## Mg8AgZn2 (space group C2/m)
r2SCAN meta-GGA results
absorption of a small sphere in water (400 to 700 nm): 6.9 μm²/μm³
absorption of a small sphere in water (700 to 1350 nm): 2.1 μm²/μm³

## LaIrAuGa2 (space group P4/nmm)
r2SCAN meta-GGA results
absorption of a small sphere in water (400 to 700 nm): 22 μm²/μm³
absorption of a small sphere in water (700 to 1350 nm): 5.2 μm²/μm³

## YPdCuZn (space group No. 160)
r2SCAN meta-GGA results
absorption of a small sphere in water (400 to 700 nm): 28 μm²/μm³
absorption of a small sphere in water (700 to 1350 nm): 3.8 μm²/μm³

## Rh$_5$IrPt$_6$ (space group No. 71)
r2SCAN meta-GGA results
absorption of a small sphere in water (400 to 700 nm): 7.8 μm²/μm³
absorption of a small sphere in water (700 to 1350 nm): 1.5 μm²/μm³

## Ca$_2$Rh$_4$SnSb$_3$ (space group No. 115)
r2SCAN meta-GGA results
absorption of a small sphere in water (400 to 700 nm): 27 μm²/μm³
absorption of a small sphere in water (700 to 1350 nm): 6.1 μm²/μm³

## Pd$_3$Se$_4$ (space group No. 227)
r2SCAN meta-GGA results
absorption of a small sphere in water (400 to 700 nm): 19 μm²/μm³
absorption of a small sphere in water (700 to 1350 nm): 4.6 μm²/μm³

## Mg$_2$InAl (space group No. 166)
r2SCAN meta-GGA results
absorption of a small sphere in water (400 to 700 nm): 5.9 μm²/μm³
absorption of a small sphere in water (700 to 1350 nm): 1.9 μm²/μm³

## VMo$_2$B$_2$ (space group No. 65)
r2SCAN meta-GGA results
absorption of a small sphere in water (400 to 700 nm): 11 μm²/μm³
absorption of a small sphere in water (700 to 1350 nm): 4.4 μm²/μm³

## Sr2Al2Br (space group R-3m)
r2SCAN+rVV10 results
absorption of a small sphere in water (400 to 700 nm): 20 μm²/μm³
absorption of a small sphere in water (700 to 1350 nm): 3.8 μm²/μm³

## Sr$_2$NiCuGa$_2$ (space group No. 72)
r2SCAN meta-GGA results
absorption of a small sphere in water (400 to 700 nm): 29 μm²/μm³
absorption of a small sphere in water (700 to 1350 nm): 7.0 μm²/μm³

## Sr$_2$Pt$_3$AlGe$_4$ (space group No. 115)
r2SCAN meta-GGA results
absorption of a small sphere in water (400 to 700 nm): 22 μm²/μm³
absorption of a small sphere in water (700 to 1350 nm): 6.7 μm²/μm³

## AgAl$_5$ (space group No. 47)
r2SCAN meta-GGA results
absorption of a small sphere in water (400 to 700 nm): 5.0 μm²/μm³
absorption of a small sphere in water (700 to 1350 nm): 1.2 μm²/μm³